{"compound": "Zr4SiCN4", "space_group": "#186", "method": "DFT-r2SCAN", "enthalpy of formation [eV per atom]": -1.54}